{"formula": "Sc3Cu2Zn3", "sg": "#189", "case": "substitutional Hg on the Zn site (Hg_{Zn}), 1/9 substitution", "xc": "r2SCAN", "lattice constant a [Å]": 6.738, "lattice constant c [Å]": 3.525, "mean distance from the doped site to its 10 nearest neighbours [Å]": 2.916, "change in volume per atom [%]": 1.272}
{"formula": "Pb5SnS4Se2", "sg": "#6", "xc": "r2SCAN", "lattice constant a [Å]": 6.017, "lattice constant b [Å]": 6.042, "lattice constant c [Å]": 9.578}
{"formula": "hexagonal yttrium disilicide", "case": "substitutional Pd on the Si site (Pd_{Si}), 1/16 substitution", "xc": "r2SCAN", "lattice constant a [Å]": 4.070, "lattice constant c [Å]": 3.987, "mean distance from the doped site to its 3 nearest neighbours [Å]": 2.344}
{"formula": "Sr3BeN2O", "sg": "#123", "xc": "r2SCAN", "lattice constant a [Å]": 3.771, "lattice constant c [Å]": 8.460}
{"formula": "zinc aluminate spinel", "case": "substitutional S on the O site (S_{O}), 1/16 substitution", "xc": "r2SCAN", "lattice constant a [Å]": 8.203, "mean distance from the doped site to its 4 nearest neighbours [Å]": 2.222, "change in volume per atom [%]": 4.667}
{"formula": "YPdZn", "sg": "#189", "xc": "r2SCAN", "lattice constant a [Å]": 7.214, "lattice constant c [Å]": 3.894, "density [g/cm³]": 7.399, "mean distance to the nearest neighbour [Å]": 2.764, "shortest distance between two atoms [Å]": 2.637}
{"formula": "CdIn2SnAs4", "sg": "I-42m", "case": "Bi substituting for Sn, 1 in 4", "xc": "r2SCAN", "lattice constant a [Å]": 6.150, "lattice constant c [Å]": 12.20, "mean distance from the doped site to its 4 nearest neighbours [Å]": 2.779, "change in volume per atom [%]": 1.300}
{"formula": "La2Au7Al3", "sg": "P2/m", "case": "Pb substituting for Al (next to 2 Al and 6 Au), 1 in 6", "xc": "r2SCAN", "lattice constant a [Å]": 5.824, "lattice constant b [Å]": 4.548, "lattice constant c [Å]": 9.426, "mean distance from the doped site to its 8 nearest neighbours [Å]": 3.001, "change in volume per atom [%]": 3.009}